Calculated properties

formula; space group; functional; remark; alloy formation enthalpy from the Pm-3m parent compounds CsCl and CsI [meV per atom]
ordered CsI₀.₇₅Cl₀.₂₅; Im-3m; DFT (LDA); doubtful: the cell and its end members may not have kept one structure; 35.30